Simulation summary

DFT-r2SCAN predicts that Pd on Al's site in GaAl7N8 in Cm (an ordered alloy, on the 2a site with 4 N neighbours at a mean 1.90 Å) has a distance from the Pd atom to its nearest neighbour, N (charge -1) of 2.15 Å, a displacement of the Pd atom from the lattice site (charge -1) of 0.03 Å, a distance from the Pd atom to its nearest neighbour, N (charge -2) of 2.17 Å, a displacement of the Pd atom from the lattice site (charge -2) of 0.34 Å, a distance from the Pd atom to its nearest neighbour, N (charge -3) of 2.19 Å and a displacement of the Pd atom from the lattice site (charge -3) of 0.41 Å.